Computed values

Ti3SiO8 (space group C2/m); PBEsol; harmonic average of the effective mass of holes over crystal directions: 2.156 m0